When the initial uptake of Mo(CO)6 after the inhibitor methanesulfonic acid (100 Pa; a full layer wherever it stays) on bare W(110) vs. amorphous Si₃N₄ (4.3 nm⁻² NH₂, 4.3 nm⁻² NH) (precursor at 10 Pa) is calculated with transition-state theory on r2SCAN+rVV10 (no better than guessing on published processes) (remark: this method missed its lab check on sticking probabilities; first steps on ideal surfaces, not a film's selectivity; one patch of a glass that a learned potential made; the slab has a lower form; this approach missed its lab check on selectivity; uptake on Si3N4 may be too high; uptake on W(110) may be too low), the log10 of the uptake rate on W(110) over that on Si3N4 (150 °C) is -3.9 and the log10 of the uptake rate on W(110) over that on Si3N4 (250 °C) is -3.7.